Simulation summary

1. ferroelectric orthorhombic HfO2, vacant O site (Vac_O), charge -1, spin 1/2, on the O site with 4 Hf at a mean 2.18 Å, about C1 symmetry, nucleus: O with 3 Hf at 2.04 to 2.13 Å, 4.41 Å from the atom with the most spin: r²SCAN on HSE06 geometries (remark: the electron may be partly the host's own) C_Q(¹⁷O) 1.41 MHz, local spin population from Voronoi analysis 0.028 electrons
2. bare Ru(0001) vs. hydroxylated monoclinic ZrO2(-111) (4.5 bridging OH nm⁻²), initial uptake of bis(ethylcyclopentadienyl)ruthenium after the inhibitor acetic acid (100 Pa; a layer with a one-molecule gap in each cell wherever it stays), precursor at 10 Pa: transition-state theory on rev-vdW-DF2//r²SCAN+rVV10 (no better than guessing on published processes) (remark: this method missed its lab check on sticking probabilities; first steps on ideal surfaces, not a film's selectivity; this approach missed its lab check on selectivity; uptake on Ru(0001) is rough; uptake on ZrO2 may be too low) log10 of the relative uptake rate on Ru(0001) versus ZrO2 at 150 °C 19.2, log10 of the relative uptake rate on Ru(0001) versus ZrO2 at 250 °C 15.5, log10 of the relative uptake rate on Ru(0001) versus ZrO2 at 350 °C 13.1
3. single Ga dopant replacing a host atom 4.4 Å under the Ir(111) surface: rev-vdW-DF2 (remark: this method missed its lab check on pure metals) E_subst for Ga replacing Ir, with μ(Ga) = E(GaH3, gas) − (3/2)E(H2, gas) and μ(Ir) = E(solid Ir) per atom -1.60 eV
4. OH-terminated β-Ga2O3(010) with 5.8 terminal and 5.8 bridging hydroxyls per nm², surface O atom (bonded to 2 Ga, and to Hf of the adsorbate; 1.8 Å below the adsorbate-free surface's top heavy atom) beside the adsorbed product of the step O-H* + HfCl4 → O-HfCl3* + HCl, coverage 0.73 per nm²: HSE06 ΔSCF on r²SCAN+rVV10 geometries (remark: its lab check passed, but had no case like this; the product may have lower forms) O 1s core-electron binding energy (CEBE) from the adsorbate-free substrate's vacuum level on a scale anchored to one measured line 536.00 eV, O 1s relative binding energy (substrate line set to zero) 0.24 eV
5. wurtzite-phase GaN (0001) layer between two grounded Zr (0001) contacts, 8 cation planes thick, hcp Zr strained to fit the film, single domain, at the interface that the polarization points away from: r²SCAN+rVV10 (remark: not checked against measurements; an electrode reconstructed; an interface reacted) areal density of N(film)–Zr(electrode) contacts 68.5 per nm², minimum N(film)–Zr(electrode) interatomic distance d_min 2.23 Å, mean contact distance d(N_film–Zr_electrode) 2.25 Å, areal density of Ga(film)–Zr(electrode) contacts 34.2 per nm², minimum Ga(film)–Zr(electrode) interatomic distance d_min 2.84 Å, mean contact distance d(Ga_film–Zr_electrode) 2.85 Å
6. In-Ga-Zn oxide (amorphous, 4:2:3 metal atomic ratio), Zn atom (neighbours O at 1.92, 1.97 and 2.04 Å; H at 1.74 Å; nearest metal Zn at 3.02 Å; 1.74 Å from the defect) at an O vacancy holding one H (charge -1; as H on metal; the missing O was bonded to 2 In and 2 Zn; nearest metals Zn at 1.8 Å, Zn at 1.9 Å, In at 2.1 Å, In at 2.5 Å and Zn at 3.6 Å): LAK ΔSCF on r²SCAN geometries (remark: not checked against measurements; a learned potential made the glass; it may ionize in a larger cell; metals trap two of the electrons, and in HSE06 such forms are almost never as stable as charge +1; without the cell's charged background, about 0.2 eV higher per unit of positive charge) XPS chemical shift ΔE_b of the Zn 2p level relative to its mean in the defect-free film 0.18 eV
7. amorphous InGaZnO4 of low density (4.75 g/cm³), O atom (bonded to 2 Ga and 1 Zn at 1.83 to 2.02 Å), defect-free, quenched sample 3: r²SCAN with semicore states (remark: such values missed their lab check; a learned potential made the glass) ¹⁷O C_Q 5.87 MHz
8. the reaction CH2CCH* → CH2C* + CH* on Ru/Si-terminated CsCl-type RuSi(110): harmonic transition-state theory on optB88-vdW//rev-vdW-DF2 (remark: the same calculation in rev-vdW-DF2 missed its lab check on barriers) log10 k_fwd (s⁻¹) at 200 °C 3.8, log10 k_fwd (s⁻¹) at 300 °C 5.5, log10 k_fwd (s⁻¹) at 400 °C 6.6, log10 of the reverse rate constant in s⁻¹ at 300 °C, per site at unit coverages 5.3
9. two-atom system of uncharged O and K in free space, lowest electronic state found, relative to the separate atoms: scalar-relativistic MP2 (remark: not checked against measurements) E_int at R = 1.4 Å 3.190 eV, E_int at R = 1.5 Å 1.305 eV, E_int at R = 1.6 Å -0.150 eV, E_int at R = 1.8 Å -1.960 eV
10. pristine ruthenium (0001) substrate, surface Ru atom (bonded to 9 Ru, and to O and C of the adsorbate; level with the adsorbate-free surface's top heavy atom) beside reacted W(CO)6 (split into C5O5W (on Ru) and CO (on Ru)), coverage 0.99 per nm²: r²SCAN+rVV10 (remark: other products may be lower) minimum Ru–Ru bond length 2.57 Å, longest Ru-Ru bond distance 2.77 Å, d(Ru–O_ads) 2.16 Å, d(Ru–C_ads) 2.29 Å
11. reaction MoO2F2(g) + 3/2 Si2H6(g) → Mo(s) + SiF2(g) + 2 SiO(g) + 9/2 H2(g): optB88-vdW//rev-vdW-DF2 (remark: this method missed its lab check, putting depositions too far uphill) reaction energy (electronic) 1.85 eV, Gibbs free energy of reaction at 200 °C and 1 bar partial pressure of each gas -1.34 eV, Gibbs free energy of reaction at 300 °C and 1 bar partial pressure of each gas -1.95 eV, Gibbs free energy of reaction at 400 °C and 1 bar partial pressure of each gas -2.56 eV
12. RhF6(s), molecular crystal, space group Pnma, 4 formula units per primitive cell, hypothetical packing copied from the Ir analogue: r²SCAN-D4//rev-vdW-DF2 (remark: the same calculation in rev-vdW-DF2 missed its lab check on differences between like compounds) electronic energy change on sublimation (no vibrational terms) 45.8 kJ/mol, enthalpy change on sublimation at 298 K 40.8 kJ/mol, D4 dispersion correction to the static sublimation energy 22.5 kJ/mol
13. amorphous SiO2 with 4.1 OH per nm², reaction [C8H10O2Si]H* + RuO4 → [C8H10O2Si]ORuO2(OH)* at a full inhibitor layer of trimethoxy(phenyl)silane (bound by SiPh(OMe)3 + H* → SiC8H11O2* + CH4O; 2.1 per nm²), 1.45 nm² cell, gas at 10 Pa: transition-state theory on optB88-vdW//r²SCAN+rVV10 (remark: not checked against measurements; one patch of a glass that a learned potential made; the slab has a lower form; with estimated vibrations) Arrhenius activation energy referenced to the adsorbed state at 250 °C 0.68 eV, log10(k/s⁻¹) from the adsorbed state at 250 °C 4.8, log10(k_rev/s⁻¹) at 250 °C -2.4, log10 of the reaction probability per surface collision at 250 °C -6.0
14. two-atom system of uncharged Cu and W in free space, lowest electronic state found, relative to the separate atoms: scalar-relativistic PBE0 (remark: not checked against measurements; lacks spin-orbit coupling, which matters here) E_int at R = 1 Å 146.9 eV, E_int at R = 1.1 Å 89.93 eV, E_int at R = 1.2 Å 55.39 eV, E_int at R = 1.3 Å 34.30 eV, E_int at R = 1.4 Å 21.26 eV, E_int at R = 1.5 Å 13.06 eV
15. initially bare RuAl(110), after adsorbing 16.0 H per nm², 1.00 nm² cell: r²SCAN+rVV10 (remark: r2SCAN+rVV10's magnetism here may be an artefact) mean net atomic charge (Bader) before modification, surface Ru that gains 3 added H neighbors -1.83 e, final-state mean Bader charge of surface ruthenium bonded to 3 added H -1.26 e, average backbond length to Al before the modification for surface Ru bound to 3 of the added H (intact backbonds only) 2.577 Å, average backbond length to Al after the modification for surface Ru bound to 3 of the added H (intact backbonds only) 2.599 Å
16. the reaction SiCl2I* → SiCl2* + I* on Ni/Si-terminated NiSi(111): r²SCAN+rVV10//rev-vdW-DF2 (remark: not checked against measurements) energy of reaction with all species adsorbed separately -0.71 eV
17. amorphous Ta2O5 film surface with an areal OH density of 4.7/nm², reaction MoCl5 → MoCl4* + Cl* at a full inhibitor layer of acetic acid (bound by AcOH + OH* → C2H3O2* + H2O; 3.9 per nm²), less one molecule per cell,, 1.27 nm² cell, gas at 10 Pa: transition-state theory on r²SCAN+rVV10 (remark: not checked against measurements; one patch of a glass that a learned potential made; the slab has a lower form; with estimated vibrations) log10 of the prefactor of the reaction from the adsorbed state in s⁻¹ at 400 °C 13.2, log10(k/s⁻¹) from the adsorbed state at 400 °C 5.7
18. clean (0001)-oriented α-Al2O3 slab, reaction Al* + 3 CF3COOH(g) → Al vacancy holding 3 H + Al(CF3COO)3(g) at a top Al atom (originally bonded to 3 O), 1.37 nm² cell: RPBE//r²SCAN+rVV10 (remark: r2SCAN+rVV10 missed its lab check on which materials etch) overall reaction energy, normalised to the number of atoms removed -1.38 eV
19. wurtzite ZnO, vacancy–Si defect pair (Vac_Zn–Si_Zn), charge +1, spin 1/2, about C1 symmetry, nucleus: Si with 4 O at 1.62 to 1.67 Å, part of the defect, 5.28 Å from the atom with the most spin: DD-PBE0 on HSE06 geometries (remark: the isotropic part lacks core polarization) isotropic hyperfine constant a(²⁹Si) 0.11 MHz, anisotropic ²⁹Si hyperfine constant b (A∥ = a + 2b) -0.09 MHz
20. 180°-twisted (antiparallel) HfS2 bilayer whose stacking slides from AbC AcB to AbC BaC, under a vertical pressure of 8 GPa, sites lettered from the bottom, anions in capitals: optB86b-vdW (remark: not checked against measurements) lattice constant (fixed at the monolayer value) 3.612 Å, electrostatic potential step change (top − bottom, in vacuum) -20.5 mV, switchable 2D polarization (half the absolute change in out-of-plane dipole moment per unit area) 0.091 pC/m, monolayer 2D elastic constant C11 84.6 N/m, monolayer 2D elastic constant C12 14.8 N/m
21. NiCl2(10-14) plus one NiCl2 unit, reaction Ni* + 2 Cl* + CO(g) → NiCl2(CO)(g) at the added Ni atom (originally bonded to 4 Cl), 1.44 nm² cell: rev-vdW-DF2//r²SCAN+rVV10 (remark: not checked against measurements; another spin state is close in energy; its electronic state is in doubt) overall reaction energy, normalised to the number of atoms removed 0.19 eV
22. the gas-phase ion-pair formation e⁻ + Al(O2CH) → Al⁺ + O2CH⁻ + e⁻: PBE0-D3(BJ)//ωB97X-D3(BJ) (remark: not checked against measurements) thermochemical onset at 0 K 7.91 eV
23. an O vacancy with added H near the interface of amorphous HfO2 on amorphous In2O3, 6.5 Å into the amorphous In2O3 from interface 1: HISS (remark: one site in one model; a lower structure may be missing; the passivant doesn't stay bonded at the defect; a nearby site is lower; a lower state of another sort isn't counted; its depth differs with its charge; not checked against measurements) binding energy with respect to atomic H (positive = exothermic binding) at E_F = E_V of amorphous In2O3 6.46 eV, energy gain on capture of a free H atom (positive if bound), Fermi level at the centre of the a-In2O3 gap 4.98 eV, binding energy of H relative to a free H atom (positive if bound), Fermi level at the CBM of amorphous In2O3 3.50 eV
24. gas-phase reaction cyclo[C(CH2CH3)CH2CH2CHCHCH] → cyclo[C(CH2CH3)CH2CHCHCHCH] + H: RPBE//PBE0-D3(BJ) (remark: not checked against measurements) ΔH_r(T = 298 K) 280.3 kJ/mol
25. gas-phase reaction GaMe2(NHiPr) → GaMe2(NH2) + propene: transition-state theory on ωB97M(2)//PBE0-D3(BJ) (remark: not checked against measurements) log10 of the first-order rate coefficient at the high-pressure limit, in s⁻¹, at 200 °C -20.1, log10 of the first-order rate coefficient at the high-pressure limit, in s⁻¹, at 300 °C -14.2, log10 of the first-order rate coefficient at the high-pressure limit, in s⁻¹, at 400 °C -10.0
26. cubic C (space group #227), substitutional Al impurity (Al_C), charge -1, no free-carrier scattering, 1e20 defects/cm³: PBEsol (partly with r²SCAN force constants) + T-matrix and Boltzmann transport (remark: the same calculation in r2SCAN missed its lab check on dopants that give free carriers) mean phonon scattering rate at 4 THz due solely to defect-induced IFC changes 0.20 ns⁻¹, mean phonon scattering rate at 6 THz due solely to defect-induced IFC changes 1.1 ns⁻¹, mean phonon scattering rate at 8 THz due solely to defect-induced IFC changes 3.9 ns⁻¹, mean phonon scattering rate at 12 THz due solely to defect-induced IFC changes 36 ns⁻¹, mean phonon scattering rate at 16 THz due solely to defect-induced IFC changes 200 ns⁻¹, mean phonon scattering rate at 24 THz due solely to defect-induced IFC changes 84 ns⁻¹
27. zinc blende GaN with B on 12.5% of the cation sites, stress-free, one quasi-random Ga42B6N48 cell: r²SCAN+rVV10 Bader charge of Ga (average) 1.65 e, Bader charge of B (average) 2.20 e, Bader charge of N (average) -1.72 e
28. anatase TiO2 (space group #141), Cu incorporated on the Ti sublattice (Cu_Ti), charge +1, spin 2, about Cs symmetry, nucleus: Cu with 6 O at 1.94 to 2.04 Å, part of the defect and with the most spin: DD-PBE0 on HSE06 geometries (remark: transition-metal guests' couplings missed their lab check; a lower, rearranged state exists; the orbital term is left out, and may be large) axial hyperfine parameter b of copper-63 (A∥ = a_iso + 2b) 1.93 MHz
29. an O vacancy near the interface of HfO2/SiO2 on Si0.75Ge0.25(001) strained to Si, 1.2 Å into the amorphous SiO2 from interface 1, the upper (001) face of Si0.75Ge0.25 against SiO2, total charge 0, reaction: Si-Si + H2 → Si-H + H-Si: HISS (remark: one path at one site in one model; not checked against measurements) relative energy of the initial state (zero: separated neutral site and H2 gas molecule) -0.24 eV, apparent reaction barrier measured from the isolated neutral site and gaseous H2 1.88 eV, E_FS − E(site⁰) − E(H2, gas) -1.85 eV
30. hydroxylated m-ZrO2(-111) slab with 4.5 bridge-bonded OH per nm² of surface, surface O atom (bonded to Zr, and to Zr of the adsorbate; accepting an H bond from O; 0.3 Å above the adsorbate-free surface's top heavy atom) beside the adsorbed product of the step O-H* + Zr(NEtMe)4 → O-Zr(NEtMe)3* + HNEtMe, coverage 0.75 per nm²: r²SCAN ΔSCF on r²SCAN+rVV10 geometries (remark: its lab check passed, but had no case like this; the product may have lower forms) O 1s core-electron binding energy (CEBE) from the adsorbate-free substrate's vacuum level on a scale anchored to one measured line 534.35 eV, O 1s relative binding energy (substrate line set to zero) -0.31 eV, initial-state component of the O 1s binding energy shift with respect to the substrate line -0.25 eV, screening component of the substrate-referenced oxygen 1s binding-energy shift -0.06 eV
31. reaction Ta((CH3)3CN)* → Ta(CH3C(CH2)(CH3)N)* + H* on N-terminated ε-TaN(10-11): harmonic transition-state theory on RPBE//rev-vdW-DF2 log10 k_fwd (s⁻¹) at 200 °C 8.6, log10 k_fwd (s⁻¹) at 300 °C 9.3, log10 k_fwd (s⁻¹) at 400 °C 9.8, log10 of the reverse rate constant in s⁻¹ at 300 °C, per site at unit coverages 2.2
32. CNC(CH2)NC adsorbed on Ni(111): r²SCAN+rVV10//rev-vdW-DF2 (remark: the same calculation in rev-vdW-DF2 missed its lab check) E_form (ref. CH4(g), NH3(g), H2(g)) 7.12 eV